{"compound": "AgLa4Mg3", "space_group": "P4/mmm, #123", "system": "Pd dopant on an Ag site (Pd_Ag), 1 in 4", "method": "PBEsol", "density of states within about 0.4 eV of the Fermi level [states/eV per atom]": 0.989}
{"compound": "Sn8InAlCu6Ca4", "space_group": "I-42m, #121", "method": "vdW-DF-cx", "remark": "doubtful: it includes the strain energy of another functional's geometry", "formation energy [eV per atom]": -0.3}
{"compound": "iridium trioxide", "space_group": "R-3c, #167", "system": "neutral interstitial O (O_i), 32-atom cell", "method": "LDA", "density of states within about 0.4 eV of the Fermi level [states/eV per atom]": 0.547}
{"compound": "CuIrS2", "space_group": "P21/m", "system": "(010) surface, 12.5 Å film", "method": "HSE12", "electron affinity [eV]": 4.5}
{"compound": "CuZnGaSe3", "space_group": "Cm", "system": "Cd substituting for Zn, 1 in 6", "method": "rev-vdW-DF2", "calculated gap between filled and empty levels [eV]": 0.018}
{"compound": "Mo2VO6", "space_group": "P42/mnm", "system": "(001) surface, 8.3 Å film", "method": "PBEsol", "density of states within about 0.2 eV of the Fermi level [states/eV per atom]": 0.412, "spin polarisation near the Fermi level [%]": 30.38, "largest spin moment on one atom [μB]": 0.671}
{"compound": "In5YLa4(110) surface", "space_group": "P4/mmm, #123", "system": "10.8 Å film", "method": "r²SCAN+D3(BJ)+SOC", "remark": "doubtful: it includes the strain energy of another functional's geometry", "surface energy [J/m²]": 1.0}
{"compound": "Zr2HfSTe5", "space_group": "Cm, #8", "system": "free-standing 2D crystal, 1 layer", "method": "r²SCAN+rVV10", "remark": "doubtful", "work function [eV]": 5.0}
{"compound": "InAgAu", "space_group": "P3m1, #156", "system": "Zn dopant on an In site (Zn_In) (site 4 of 4), 1 in 16", "method": "HSE06", "density of states within about 0.4 eV of the Fermi level [states/eV per atom]": 0.248}
{"compound": "Au7Ni", "space_group": "Fm-3m, #225", "method": "PBEsol", "remark": "doubtful: the average over energy may be far from the value at the Fermi level itself, and can even change the other way", "density of states within about 0.4 eV of the Fermi level [states/eV per atom]": 0.489}
{"compound": "KRuPb2O6", "space_group": "P21/c", "system": "(010) surface, 6.3 Å film", "method": "HSE06", "remark": "doubtful: it includes the strain energy of another functional's geometry", "surface energy [J/m²]": 0.3}
{"compound": "ZnIr3W2", "space_group": "P4/mmm, #123", "system": "neutral W-on-Zn antisite (W_Zn), 24-atom cell", "method": "optPBE-vdW", "density of states within about 0.4 eV of the Fermi level [states/eV per atom]": 0.433}
{"compound": "NbTi4Zr2N7", "space_group": "R-3m, #166", "system": "O dopant on a N site (O_N) (site 2 of 4), 14.3% O", "method": "r2SCAN", "lattice constant a [Å]": 3.088, "lattice constant c [Å]": 53.18, "mean distance from the doped site to its 6 nearest neighbours [Å]": 2.225, "change in volume per atom [%]": 0.537}
{"compound": "IrSbS(010) surface", "space_group": "Pca21, #29", "system": "12.0 Å film", "method": "r2SCAN", "surface energy [J/m²]": 1.6}
{"compound": "WTiB2", "space_group": "Amm2, #38", "method": "r²SCAN+rVV10", "density of states within about 0.4 eV of the Fermi level [states/eV per atom]": 0.209}
{"compound": "Sr3V2O8", "space_group": "R-3m", "system": "Ga substituting for V, 1 in 4", "method": "PBEsol", "net spin moment of the cell [μB]": 2, "largest spin moment on one atom [μB]": 0.445}